| Compound | System | Theory | N Bader charge q (ground state) [e] | Change in N Bader charge relative to the perfect crystal [e] |
|---|---|---|---|---|
| 2H-aluminum nitride | Pd-on-Al substitution, charge -3, atom: N with 3 Al at 1.79 to 1.80 Å and 1 Pd at 2.19 Å, 2.2 Å from the defect | r2SCAN | -2.22 | 0.18 |